Calculated properties

Crystal; Space group; System; Theory; Remark; Energy of formation [eV]
LaFe4P12; #204; neutral missing P atom, 34-atom cell, from the pure elements; rev-vdW-DF2; doubtful: it includes the strain energy of another functional's geometry; 3.2
HfZr2TiO8; #121; neutral missing Zr atom, 24-atom cell, from the pure elements; DFT (r2SCAN); doubtful: it includes the strain energy of another functional's geometry; 16.1
HfNb2VC4; R3m; neutral Nb vacancy (site 1 of 2), 32-atom cell, from the pure elements; DFT (LDA); doubtful: it includes the strain energy of another functional's geometry; 5.7
YSc2In2N5; R3m; neutral N vacancy (next to 3 In and 3 Sc), 30-atom cell, from the pure elements; PET-MAD-S 1.6 (machine-learned potential); -; 2.4
TiMoS4; #187; neutral antisite Mo on the Ti sublattice, 24-atom cell, from the pure elements; rev-vdW-DF2; -; 1.5
SnGe3; #156; neutral missing Ge atom (site 2 of 9), 36-atom cell, Sn-rich; DFT (LDA); doubtful: it includes the strain energy of another functional's geometry; 2.7
FeCo4Ni3; P-4m2; neutral Fe-on-Ni antisite (next to 4 Co, 4 Fe and 4 Ni), 32-atom cell, from the pure elements; DFT-PBEsol; -; 0.2
Mg3ZnF8; Immm; neutral F vacancy (site 2 of 3), 36-atom cell, from the pure elements; DFT-PBEsol; -; 6.0
Ba2LaTaO6; #148; neutral missing Ba atom, 40-atom cell, from the pure elements; WC; doubtful: it includes the strain energy of another functional's geometry; 8.5
YCu4Al8; Immm; neutral Y-on-Al antisite (14-fold site), 26-atom cell, from the pure elements; SCAN; doubtful: it includes the strain energy of another functional's geometry; 1.1
Ge3C; P63mc; neutral Cu interstitial, 32-atom cell, Ge-rich; PBE+D3; doubtful: it includes the strain energy of another functional's geometry; 2.2
MoFe3; #194; neutral missing Mo atom, 24-atom cell, Mo-rich; DFT (r2SCAN); doubtful: it includes the strain energy of another functional's geometry; 0.4